First-principles data

Calculations on ion-pair production in the gas phase (e + InF2Br → InFBr⁺ + F⁻ + e) with B2GP-PLYP-D3(BJ)//ωB97X-D3(BJ) (remark: not checked against measurements) yield a thermochemical threshold energy at 0 K of 9.34 eV. With ωB97M-V//ωB97X-D3(BJ), we obtain for the gas-phase electron-impact dissociative ionization SnH(NH2)2 + e⁻ → H⁺ + Sn(NH2)2 + 2e⁻ (remark: not checked against measurements) a thermochemical threshold energy at 0 K of 14.50 eV. Calculations on the gas-phase dissociative ionization e⁻ + InMe2(OSiMe3) → InMe(OSiMe3)⁺ + CH3 + 2 e⁻ with ωB97M-V//ωB97X-D3(BJ) (remark: not checked against measurements) yield a thermochemical threshold energy at 0 K of 9.07 eV. Calculations on the gas-phase reaction e + In(SH) → SH⁺ + In + 2e with CCSD(T)//ωB97X-D3(BJ) (remark: not checked against measurements) yield a thermochemical threshold energy at 0 K of 13.53 eV. With r²SCAN-D4//ωB97X-D3(BJ), we obtain for the SbF + Br⁻ channel of DEA to gaseous SbFBr (remark: not checked against measurements) a thermochemical threshold energy at 0 K of -0.43 eV. With ωB97M-V//ωB97X-D3(BJ), we obtain for the gas-phase dissociative ionization e⁻ + GeF(OH)2 → Ge(OH)2 + F⁺ + 2 e⁻ (remark: not checked against measurements) a thermochemical threshold energy at 0 K of 20.47 eV. With CCSD(T)//ωB97X-D3(BJ), we obtain for the gas-phase dissociative electron attachment e⁻ + ScCl2(OMe) → ScCl2 + OCH3⁻ (remark: not checked against measurements) a thermochemical threshold energy at 0 K of 3.97 eV. With PBE0-D3(BJ)//ωB97X-D3(BJ), we obtain for the gas-phase reaction e + Ru(CO)4(PH3) → CO⁺ + Ru(CO)3(PH3) + 2e (remark: not checked against measurements) a thermochemical threshold energy at 0 K of 15.47 eV. With CCSD(T)//ωB97X-D3(BJ), we obtain for the gas-phase ion-pair formation e⁻ + MnOF → MnF⁺ + O⁻ + e⁻ (remark: not checked against measurements) a thermochemical threshold energy at 0 K of 10.62 eV. With PBE0-D3(BJ)//ωB97X-D3(BJ), we obtain for the inelastic electron–Si2Br6 collision yielding the cation SiBr3⁺ and the anion SiBr3⁻ in the gas phase (parent molecule: hexabromodisilane) (remark: not checked against measurements) a thermochemical threshold energy at 0 K of 7.73 eV. With B2GP-PLYP-D3(BJ)//ωB97X-D3(BJ), we obtain for the gas-phase dissociative ionization e⁻ + PdH(acac) → Pd(acac) + H⁺ + 2 e⁻ (acac: acetylacetonato) (remark: not checked against measurements) a thermochemical threshold energy at 0 K of 15.80 eV. With r²SCAN-D4//ωB97X-D3(BJ), we obtain for the production of CF3⁻ plus CF3CFC(O)CF2CF3 by dissociative attachment of a free electron to vapor-phase C6F12O (parent molecule: perfluoro(2-methyl-3-pentanone)) (remark: not checked against measurements) a thermochemical threshold energy at 0 K of 1.47 eV. With r²SCAN-D4//ωB97X-D3(BJ), we obtain for the gas-phase electron-impact dissociative ionization BHFCl + e⁻ → Cl⁺ + BHF + 2e⁻ (remark: not checked against measurements) a thermochemical threshold energy at 0 K of 18.25 eV. With PBE0-D3(BJ)//ωB97X-D3(BJ), we obtain for the gas-phase dissociative electron attachment e⁻ + Ir(thd)(CO)2 → Ir(CO)2⁻ + thd (thd: 2,2,6,6-tetramethyl-3,5-heptanedionato) (remark: not checked against measurements) a thermochemical threshold energy at 0 K of 2.60 eV. Calculations on the gas-phase dissociative ionization e⁻ + GaMe2(hfac) → GaMe(hfac) + CH3⁺ + 2 e⁻ (hfac: hexafluoroacetylacetonato) with B2GP-PLYP-D3(BJ)//ωB97X-D3(BJ) (remark: not checked against measurements) yield a thermochemical threshold energy at 0 K of 12.77 eV. Calculations on the gas-phase dissociative electron attachment e⁻ + 2-C5F8 → CF3CCCF2CF2⁻ (rearranged) + F (parent molecule: octafluoro-2-pentyne) with r²SCAN-D4//ωB97X-D3(BJ) (remark: not checked against measurements) yield a thermochemical threshold energy at 0 K of 2.36 eV. Calculations on the gas-phase dissociative ionization e⁻ + GaH3(NMe3) → GaH2(NMe3)⁺ + H + 2 e⁻ with ωB97M-V//ωB97X-D3(BJ) (remark: not checked against measurements) yield a thermochemical threshold energy at 0 K of 8.85 eV. With CCSD(T)//ωB97X-D3(BJ), we obtain for the electron-attachment-induced fragmentation of vapor-phase WCl2Br into WCl2⁻ and neutral Br (remark: not checked against measurements; includes a large, rough spin-orbit shift; a ground state's spin is unsure) a thermochemical threshold energy at 0 K of 1.68 eV. With CCSD(T)//ωB97X-D3(BJ), we obtain for the gas-phase ion-pair formation e⁻ + Ru(allyl)Br → RuBr⁻ + allyl⁺ + e⁻ (remark: not checked against measurements) a thermochemical threshold energy at 0 K of 9.77 eV. Calculations on the gas-phase dissociative ionization e⁻ + MoOCl(OEt) → MoO(OEt)⁺ + Cl + 2 e⁻ with PBE0-D3(BJ)//ωB97X-D3(BJ) (remark: not checked against measurements) yield a thermochemical threshold energy at 0 K of 11.91 eV. With PBE0-D3(BJ)//ωB97X-D3(BJ), we obtain for the reaction V(NH2)4(g) + e⁻ → V(NH2)3⁻(g) + NH2(g) (remark: not checked against measurements) a thermochemical threshold energy at 0 K of 2.75 eV. With r²SCAN-D4//ωB97X-D3(BJ), we obtain for the gas-phase dissociative electron attachment e⁻ + SiOI2 → SiI2 + O⁻ (remark: not checked against measurements) a thermochemical threshold energy at 0 K of 4.15 eV. Calculations on the gas-phase ion-pair formation e⁻ + Te(OH)(OMe) → Te(OH)⁻ + OCH3⁺ (rearranged) + e⁻ with B2GP-PLYP-D3(BJ)//ωB97X-D3(BJ) (remark: not checked against measurements) yield a thermochemical threshold energy at 0 K of 7.79 eV. Calculations on the gas-phase ion-pair formation e⁻ + Zn(NCO)2 → Zn(NCO)⁺ + NCO⁻ + e⁻ with B2GP-PLYP-D3(BJ)//ωB97X-D3(BJ) (remark: not checked against measurements) yield a thermochemical threshold energy at 0 K of 9.80 eV. With r²SCAN-D4//ωB97X-D3(BJ), we obtain for the gas-phase dissociative ionization e⁻ + SiH2Me → SiHMe⁺ + H + 2 e⁻ (remark: not checked against measurements) a thermochemical threshold energy at 0 K of 11.21 eV. Calculations on the electron-induced dipolar dissociation of gaseous Co(O)H2 into H⁻ and rearranged Co(O)H⁺ with PBE0-D3(BJ)//ωB97X-D3(BJ) (remark: not checked against measurements; a species has a lower, rearranged form; the neutral has a lower form) yield a thermochemical threshold energy at 0 K of 7.20 eV. With CCSD(T)//ωB97X-D3(BJ), we obtain for the gas-phase dissociative ionization e⁻ + ZnH(NEt2) → ZnH⁺ + NEt2 + 2 e⁻ (remark: not checked against measurements) a thermochemical threshold energy at 0 K of 11.15 eV. With CCSD(T)//ωB97X-D3(BJ), we obtain for the gas-phase electron-impact dissociative ionization NbCl + e⁻ → Nb⁺ + Cl + 2e⁻ (remark: not checked against measurements; an atom's spin-orbit lowering may be too small) a thermochemical threshold energy at 0 K of 11.28 eV. With B2GP-PLYP-D3(BJ)//ωB97X-D3(BJ), we obtain for the electron-induced ionization and fragmentation of an isolated Cu(OAc) molecule into atomic copper and a rearranged OAc⁺ ion (2 outgoing electrons) (remark: not checked against measurements) a thermochemical threshold energy at 0 K of 11.03 eV. Calculations on the gas-phase reaction e + GaCl(NH2)2 → NH2⁺ + GaCl(NH2) + 2e with PBE0-D3(BJ)//ωB97X-D3(BJ) (remark: not checked against measurements) yield a thermochemical threshold energy at 0 K of 14.72 eV. Calculations on ion-pair production in the gas phase (e + TaCl5(OH2) → TaCl4(OH2)⁺ + Cl⁻ + e) with ωB97M-V//ωB97X-D3(BJ) (remark: not checked against measurements) yield a thermochemical threshold energy at 0 K of 6.90 eV. With PBE0-D3(BJ)//ωB97X-D3(BJ), we obtain for the gas-phase dissociative electron attachment e⁻ + AlH(NEt2) → Al(NEt2) + H⁻ (remark: not checked against measurements) a thermochemical threshold energy at 0 K of 1.21 eV.